Calculated properties

| crystal | space group | case | method | remark | result |
|---|---|---|---|---|---|
| gaseous Se(SiMe3)2 | - | name: bis(trimethylsilyl)selenium | G0W0@ωB97X-D3(BJ)//ωB97X-D3(BJ) | - | BE of occupied level 1 (levels counted from the highest, degeneracies grouped) 8.4 eV; BE of occupied level 2 (levels counted from the highest, degeneracies grouped) 9.7 eV; BE of occupied level 3 (levels counted from the highest, degeneracies grouped) 10.2 eV; BE of occupied level 4 (levels counted from the highest, degeneracies grouped) 11.0 eV; BE of occupied level 5 (levels counted from the highest, degeneracies grouped) 11.3 eV; BE of occupied level 6 (levels counted from the highest, degeneracies grouped) 13.6 eV |
| substitutional Sc replacing one Si atom in the outermost plane of the Si-terminated MnP-type RhSi(011) surface | - | lattice constants ordered b < a < c | rev-vdW-DF2 | this method missed its lab check on pure metals | ΔE_sub (Sc from Sc(s), Si to Si(s)) -0.39 eV; E_seg (vs. equivalent site 4.2 Å deep, negative when this site is preferred) -1.32 eV |
| a-InZnO (In:Zn = 1:5) | - | O atom (bonded to 1 In and 3 Zn at 1.89 to 2.19 Å), sample 6, generated by quenching, no defect introduced | LAK on r2SCAN geometries | such values missed their lab check; a learned potential made the glass | oxygen-17 quadrupolar coupling C_Q 2.21 MHz |
| a-GaZnO (Ga:Zn = 1:1) | - | O atom (bonded to 2 Ga and 1 Zn; 3.10 Å from the defect) at an O vacancy holding one H (charge +1; as H on metal; the missing O was bonded to 1 Ga and 2 Zn; nearest metals Zn at 1.6 Å, Zn at 1.9 Å, Ga at 2.8 Å, Ga at 3.2 Å and Ga at 3.4 Å) | DFT (r2SCAN) | not checked against measurements; a learned potential made the glass; includes a lasting rearrangement of the glass; without the cell's charged background, about 0.2 eV higher per unit of positive charge; with the core hole its sign may differ | O 1s XPS binding energy shift (initial-state approximation) referenced to the mean of all O sites in the defect-free film 0.00 eV; initial-state contribution to the O 1s binding energy shift, referenced to the same atom with no defect present -0.10 eV |
| Si2CN4 | Aea2 | Nb on C's site, with the pure elements as reservoirs | rev-vdW-DF2 with HSE06 band edges | not converged with the cell's size; not checked against measurements | formation energy (E_F = E_g/2) 1.26 eV; equilibrium charge state for a mid-gap Fermi level 1 e |
| a-InZnO (In:Zn = 2:1) | - | In atom (neighbours O at 2.09, 2.10, 2.11, 2.17 and 2.48 Å; H at 1.87 Å; nearest metal Zn at 3.21 Å; 1.87 Å from the defect) at an O vacancy holding two H (charge 0; as two H on metals; the missing O was bonded to 3 In and 1 Zn; nearest metals In at 2.0 Å, In at 2.1 Å, In at 2.4 Å, Zn at 2.7 Å and In at 3.3 Å) | r2SCAN ΔSCF | not checked against measurements; a learned potential made the glass | E_B(In 3d) − ⟨E_B(In 3d, defect-free film)⟩ -0.55 eV |
| amorphous indium gallium zinc oxide with an atomic ratio of In:Ga:Zn = 1:1:2 | - | Ga atom (bonded to 4 O; 3.47 Å from the defect) at an O vacancy holding one H (charge +1; as H on metal; the missing O was bonded to 2 Ga and 1 Zn; nearest metals Ga at 1.7 Å, Zn at 2.1 Å, Ga at 2.4 Å, Zn at 3.5 Å and Zn at 3.6 Å) | DFT (r2SCAN) | not checked against measurements; a learned potential made the glass; without the cell's charged background, about 0.2 eV higher per unit of positive charge; with the core hole its sign may differ | Ga 1s XPS binding energy shift (initial-state approximation) referenced to the mean of all Ga sites in the defect-free film 0.21 eV; initial-state contribution to the Ga 1s binding energy shift, referenced to the same atom with no defect present 0.00 eV |
| Si-N bond breaking by H2O in the water-solvated SiF3-NHBH2 cluster model of SiBN | - | +3 explicit H2O, pure H2O, associative | ωB97M-V/SMD//B3LYP-D4 | this method missed its lab check; ωB97M-V's Si-N barriers are far below those from measured etch rates | ΔG‡ at 25 °C (maximum rise in G from the reactants or any prior minimum) 52.0 kJ/mol; log10 k (Eyring, per bond, k in s⁻¹, 25 °C, pure water) 3.7 |
| NH2/NH-terminated β-Si3N4(10-10) with 4.5 NH2 nm⁻² and 4.5 NH nm⁻² | - | O atom (bonded to N and Si of the surface) of adsorbed atomic O, coverage = 0.76/nm2 | r2SCAN ΔSCF on r2SCAN+rVV10 geometries | not checked against measurements; at best metastable, as a reacted form is lower; a bond of the surface opens | initial-state term of ΔE_B(O 1s) relative to O attached to 2 H in H2O gas 0.17 eV |
| SiO2/Si(110) | - | Si atom (bonded to 3 Si at 2.33 to 2.38 Å; 2.1 Å from the defect's centre; 3.0 Å into the Si from the interface) at a Si vacancy (charge -2; 2.9 Å into the Si from the interface) in a stack | HSE06 ΔSCF | atoms' shifts narrowly missed their lab check; one small model of the interface; the frozen core made Si's shifts 12% too large in test molecules | Si 2p core-level shift (CLS) referenced to the same atom in the defect-free cell -1.34 eV |
| CdTe | - | Pd atom occupying a Cd lattice site, spin state with total moment 2 μB for defect charge 0 and 1 μB for defect charge -1 | HISS | such values missed their lab check | vertical transition energy for radiative electron capture, initial charge state 0 0.87 eV; vertical absorption energy for exciting an electron from the defect at charge -1 to the conduction band 1.31 eV; E_em^vert (h⁺ capture, initial q = -1) 0.54 eV; vertical valence-band-to-defect transition energy, initial charge 0 0.97 eV |
| first intermediate in the aqueous cleavage of the Hf-O bond of Hf(OH)3-OTi(OH)3 (a cluster model of doped or mixed HfO2) by HF with H3O⁺ | - | 3 further explicit waters, etchant at 1 mol/L, its parts already together, a path on which the metal first binds the new group; at this point: with the bond whole and a new group other than water on the metal | ωB97M-V/SMD//B3LYP-D4 | - | Wiberg bond index of the Hf–O bond to the leaving group 0.56 |
| ZrO2(-111) (monoclinic, hydroxylated, bridging OH at 4.5 nm⁻²) | - | Cl atom (bonded to Al, and to Zr of the surface) of intact adsorbed AlCl3, coverage = 0.75/nm2 | HSE06 ΔSCF on r2SCAN+rVV10 geometries | not checked against measurements; a bond of the surface opens | Cl 2p3/2 BE shift (reference: Cl attached to Al in AlCl3 vapor) -2.91 eV |
| short-circuited SrMoO3(001)/wurtzite GaN(0001)/SrMoO3(001) capacitor with MoO2-terminated electrodes | - | film thickness 8 cation planes, cubic perovskite SrMoO3 electrodes strained to the film, sharp interfaces, single domain | r2SCAN+rVV10 | not checked against measurements; a band edge is near the Fermi level in r2SCAN+rVV10, so carriers may spill into the film | out-of-plane E-field in the film (negative if depolarizing) -6.6 MV/cm |
| perovskite SrZrO3 with 1 La for Sr and 1 Li for Sr in 8 formula units | - | lowest arrangement found, stress-free, space group Pm, pseudocubic axes a ≤ b ≤ c | PBEsol on r2SCAN+rVV10 geometries | not checked against measurements | ⟨Z*_aa⟩ of Sr 2.44 e; average Z*_bb(Sr) 2.47 e; Born effective charge along c averaged over all Sr ions 2.55 e; ⟨Z*_aa⟩ of La 4.34 e; average Z*_bb(La) 3.91 e; Born effective charge along c averaged over all La ions 3.80 e |
| SiO2(101) (α-cristobalite, 4.9 single silanols/nm²) | - | band of the antisymmetric Sn-N stretch of N bonded to two C and Sn (mixed with the skeletal bend at N bonded to two C and Sn; 2 modes per cell) at the reacting site after the step O-SiMe3* + Sn(NMe2)4 → O-Sn(NMe2)3* + SiMe3(NMe2) (earlier: SiMe3(NMe2) binds at O-H and loses NMe2 as HNMe2), A_cell = 1.6 nm² | r2SCAN+rVV10 | the product may have lower forms | d_avg of the bonds involved in the stretching mode 2.042 Å; Cartesian interatomic force constant along the bond 13.5 eV/Å²; band composition (share of the assigned motion) 55 % |
| InGaZnO4 (amorphous, quench rate = 270 K/ps) | - | O atom (neighbours Zn at 1.91 Å (which has 4 O), In at 2.11 Å (5 O), In at 2.15 Å (3 O); 3.48 Å from the defect) at an O vacancy with one H 4.0 Å away (charge -1; as H on metal; the missing O was bonded to 2 In and 1 Ga; the metals nearest to the vacant site are Zn at 1.7 Å, In at 2.0 Å, In at 2.5 Å, Zn at 3.0 Å and Ga at 3.5 Å) | LAK on r2SCAN geometries | such values missed their lab check; a learned potential made the glass; it may ionize in a larger cell; metals trap two of the electrons, and in HSE06 such forms are almost never as stable as charge +1 | oxygen-17 quadrupolar coupling C_Q 4.81 MHz; η (EFG) 0.44 |
| gas-phase CO⁺ formation via e⁻ + HfCl4(CO) → HfCl4 + CO⁺ + 2e⁻ | - | - | CCSD(T)//ωB97X-D3(BJ) | not checked against measurements | E_th (thermochemical, 0 K) 14.22 eV |
| Pt(111)/a-HfO2/Pt(111) | - | Pt atom (bonded to 1 O at 2.00 Å and 9 Pt at 2.61 to 2.99 Å; bonded to the added O; 2.3 Å into the electrode from the electrode's outer plane) at interstitial O (2.9 Å into the electrode from the electrode's outer plane) in a stack | DFT (r2SCAN) | one small model of the interface; the stack has a lower, rebuilt form; includes a wider rearrangement of the stack | net atomic charge of Pt from Bader analysis of the ground state 0.26 e |
| h-BN | P63/mmc | Mg on B's site next to Mg on B's site, at the measured lattice, charge -1, spin 1/2, about C1 symmetry, nucleus: Mg with 4 N at 1.89 to 2.37 Å, part of the defect, 2.0 Å from the atom with the most spin | PBEsol on HSE06 geometries | this charge is never the stable one; the isotropic part lacks core polarization | A_iso(²⁵Mg) 5.11 MHz; axial component b of the ²⁵Mg hyperfine tensor (A_∥ = A_iso + 2b) -0.51 MHz |
| Ca-doped polar orthorhombic Hf0.25Zr0.75O2 (Pca2₁) with Ca on 6.25% of cation sites and charge-compensating vacancies on 3.12% of O sites | - | cell and ions relaxed to zero stress, single Zr23Hf7Ca2O62 SQS cell, single-domain state, 1 along the long axis, 3 along P measured from the fluorite phase | r2SCAN+rVV10 | - | clamped-ion piezoelectric constant e33 0.55 C/m²; e33 − e33^(0), with e33^(0) the clamped-ion term -1.82 C/m²; elastic stiffness coefficient C33, clamped-ion contribution 412 GPa |
| antipolar Pbca phase of ZrO2 with 6.25% cation-site Y and 3.12% anion-site H substitution | - | fully relaxed, single Zr30Y2O62H2 SQS | r2SCAN+rVV10 | not checked against measurements | energy relative to the polar orthorhombic Pca2_1 phase -10.2 meV per formula unit |
| polar orthorhombic (Pca21) ZrO2 with Ce on 12.5% of the cation sites | - | clamped to the polar phase's (001) plane at -2% biaxial strain, in its own lowest orientation, one quasi-random Zr28Ce4O64 cell | HSE06 on r2SCAN+rVV10 geometries | not checked against measurements | film energy relative to the polar orthorhombic phase (Pca2_1) film -20.5 meV per formula unit |
| B at the Σ9 (221)[1-10] symmetric tilt grain boundary in bcc W | - | substituting for W, 1.11 solute atoms per nm² | PBEsol+SOC + Landauer transport | the same calculation in r2SCAN missed its lab check on pure metals' clean boundaries; may not be converged | solute contribution to the specific grain boundary resistance 0.18 fΩ m²; specific resistance (resistance × area) 2.12 fΩ m²; mean probability of electron backscattering at the interface 62.3 %; conductance per area from the Landauer formula 0.2937 ×10¹⁵ S/m² |